Task: estimate the r²SCAN result for a neutral Nb-on-Ti antisite in Ti2NbPd (P4/mmm) (32-atom cell).
Answer: mean outward shift of the defect site's first shell of neighbours 0.020 Å and largest shift of a host atom 0.025 Å

Q: What does r²SCAN give for a neutral Mg-on-Ru antisite defect in MgRu2Sn2 (#127) (calculated in a cell of 30 atoms)?
A: The mean outward shift of the defect site's first shell of neighbours is 0.065 Å and the largest shift of a host atom is 0.157 Å.